Crystal	Space group	Case	Functional	Result	measured
Cu3(PO4)2	P-1	-	DFT-r2SCAN	ΔE_f -1.67 eV/atom	formation enthalpy -2231.4 kJ/mol (298 K)
hafnium titanium nitride (HfTiN2)	R-3m	He_i	DFT-r2SCAN	E_b of one added He atom -4.27 eV; partial atomic volume of a single added He atom 6.9 Å^3; change in total cell magnetisation on addition of one helium atom 0.00 Bohr magnetons	-